First-principles data

1. SiHBr2 adsorbed on Si-terminated NbSi2(10-12): rev-vdW-DF2 (remark: some starts fell apart, so it may be short-lived) net charge of the adsorbed species by Bader analysis -0.55 e, ΔΦ upon adsorption (1 adsorbate per 1.53 nm²) 0.18 eV, wavenumber of the stiffest harmonic adsorbate mode 1442 1/cm
2. BCl3 on F-terminated monoclinic HfO2(-111), 18.3 F per nm², non-dissociative adsorption, θ = 0.76 nm⁻²: r2SCAN+rVV10 (remark: the surface is metastable, as it has a lower form) net charge of the adsorbed species by Bader partitioning 0.04 e, vacuum energy level shift on adsorption -0.12 eV
3. SOCl2/NiSi(010), clean surface, Pnma setting (b shortest), non-dissociative adsorption, θ = 0.89 nm⁻²: r2SCAN+rVV10 (remark: the thin slab distorts; the surface is metastable, as it has a lower form; at best metastable, as a reacted form is lower in r2SCAN+rVV10) net charge of the adsorbed species by Bader partitioning -1.39 e, change in surface work function due to the adsorbate 0.14 eV
4. MeOH adsorbed on bare W(110), coverage 0.88 per nm², intact: r2SCAN+rVV10 net charge of the adsorbed species by Bader partitioning 0.00 e, change in surface work function due to the adsorbate -0.81 eV
5. Ni(tmeda)(C2H5)Cl adsorbed on Al/Ni-terminated NiAl(110), tmeda: tetramethylethylenediamine: rev-vdW-DF2 net charge of the adsorbed species by Bader analysis -0.06 e, ΔΦ upon adsorption (1 adsorbate per 1.64 nm²) -1.66 eV, wavenumber of the stiffest harmonic adsorbate mode 3071 1/cm
6. C2 adsorbed on Ru(0001) precovered with 11.8 F per nm², 1.02 nm² cell: rev-vdW-DF2 (remark: the layer rearranges into a higher form than its reference, and a lower one may exist) net charge of the adsorbed species by Bader analysis -0.71 e, ΔΦ (after minus before adsorption) 0.01 eV, wavenumber of the stiffest harmonic adsorbate mode 1394 1/cm
7. atomic Cu adsorbed on Al-terminated θ-CuAl2(001): rev-vdW-DF2 (remark: the surface itself rearranges) net charge of the adsorbed species by Bader analysis -1.17 e, ΔΦ upon adsorption (1 adsorbate per 1.46 nm²) 0.07 eV, wavenumber of the stiffest harmonic adsorbate mode 201 1/cm
8. MeSH adsorbed on 4H-SiC(0001), with one OH on each top Si atom, non-dissociative adsorption, θ = 1.02 nm⁻²: r2SCAN+rVV10 (remark: an idealized termination) net charge of the adsorbed species by Bader partitioning 0.04 e, vacuum energy level shift on adsorption -0.07 eV